First-principles data

Cs₂PbBrCl₂I in #44
functional: DFT-PBEsol
remark: doubtful: the cell and its end members may not have kept one structure
energy of mixing from Cs2PbBr3I and Cs2PbCl3I in the I4mm structure: 7.655 meV/atom